Simulation summary

r2SCAN gives the (111) surface of L12 MnZn3 [Pm-3m] an E<sub>vac</sub> − E<sub>F</sub> of 4.47 eV.

r2SCAN predicts that a (312) slab of TiSb<sub>2</sub> [I4/mcm, #140] has an E<sub>vac</sub> − E<sub>F</sub> of 4.54 eV.

r2SCAN predicts that the (112) surface of SrIr2GaSi [P4/nmm] has an E<sub>vac</sub> − E<sub>F</sub> of 3.72 eV.

r2SCAN predicts that a (123) slab of Ru<sub>5</sub>MnTi<sub>6</sub> [Immm, #71] (spin polarisation off) has an E<sub>vac</sub> − E<sub>F</sub> of 4.53 eV.

r2SCAN gives a (100) slab of RuY<sub>2</sub> [Pnma, #62] an E<sub>vac</sub> − E<sub>F</sub> of 2.83 eV.

r2SCAN predicts that a (110) slab of Ru<sub>2</sub>TaTi [Fm-3m, #225] has an E<sub>vac</sub> − E<sub>F</sub> of 4.59 eV.

r2SCAN gives a (20-1) slab of Hf<sub>2</sub>Y<sub>2</sub>N<sub>3</sub> [C2/m, #12] an E<sub>vac</sub> − E<sub>F</sub> of 3.04 eV.

r2SCAN gives the (113) surface of Mg2AgIn8 [P4/mmm] an E<sub>vac</sub> − E<sub>F</sub> of 3.95 eV.

r2SCAN predicts that a (121) slab of CoTa<sub>2</sub>B<sub>2</sub> [Immm, #71] has an E<sub>vac</sub> − E<sub>F</sub> of 4.19 eV.

r2SCAN gives a (111) slab of GaHf<sub>2</sub> [I4/mcm, #140] an E<sub>vac</sub> − E<sub>F</sub> of 4.00 eV.

r2SCAN gives a (21-31) slab of Au<sub>2</sub>Ta [P6/mmm, #191] an E<sub>vac</sub> − E<sub>F</sub> of 4.53 eV.

r2SCAN gives the (01-12) surface of Dy3Ir7B2 [R-3m] an E<sub>vac</sub> − E<sub>F</sub> of 4.37 eV.

r2SCAN gives a (100) slab of Co<sub>6</sub>Y<sub>12</sub>Te [Im-3, #204] an E<sub>vac</sub> − E<sub>F</sub> of 3.07 eV.

r2SCAN predicts that a (100) slab of Ga<sub>2</sub>Au [Fm-3m, #225] has an E<sub>vac</sub> − E<sub>F</sub> of 4.62 eV.

r2SCAN gives the (100) surface of CaFeO3 [Pnma] an E<sub>vac</sub> − E<sub>F</sub> of 5.64 eV.

r2SCAN predicts that a (112) slab of Al<sub>3</sub>Cr [I4/mmm, #139] has an E<sub>vac</sub> − E<sub>F</sub> of 4.24 eV.

r2SCAN gives a (10-10) slab of W<sub>2</sub>C [P-31m, #162] an E<sub>vac</sub> − E<sub>F</sub> of 4.23 eV. In experiments on W2C (phase not stated), the work function is 4.58 eV (thermionic emission).

r2SCAN+rVV10 predicts that a (110) slab of NbZr<sub>4</sub>Te<sub>4</sub> [I4/m, #87] has an E<sub>vac</sub> − E<sub>F</sub> of 3.50 eV.

r2SCAN predicts that a (111) slab of D022 Pd<sub>3</sub>Ta has an E<sub>vac</sub> − E<sub>F</sub> of 4.53 eV.

r2SCAN gives the (100) surface of Sr4Ni3C5 [C2/m] (no spin) an E<sub>vac</sub> − E<sub>F</sub> of 2.54 eV.

r2SCAN predicts that a (131) slab of BeFeB [Cmcm, #63] has an E<sub>vac</sub> − E<sub>F</sub> of 4.69 eV.

r2SCAN gives the (103) surface of Fe5GaAl4 [P4/mmm] an E<sub>vac</sub> − E<sub>F</sub> of 4.32 eV.

r2SCAN predicts that the (121) surface of NaPd5Si2 [Immm] has an E<sub>vac</sub> − E<sub>F</sub> of 4.50 eV.

r2SCAN predicts that a (111) slab of L12 CuNi<sub>3</sub> has an E<sub>vac</sub> − E<sub>F</sub> of 4.95 eV.